First-principles data

r²SCAN run on MgAuAl in P-62m finished: interband ε2 (3 eV) = 9.1, interband ε2 (5 eV) = 3.7
HSE06 run on MgSn(BO3)2 in #148 finished: calculated band gap = 5.84 eV
r²SCAN run on TiCrMn2 in #123 finished: wavelength (dip in reflectance) = 470 nm, reflectance (dip in reflectance) = 39 %
r²SCAN+rVV10 run on C2H6O6P2Pu in #14 finished: hole mass (along b) = 8.1 m_e, hole mass (along c) = 8.2 m_e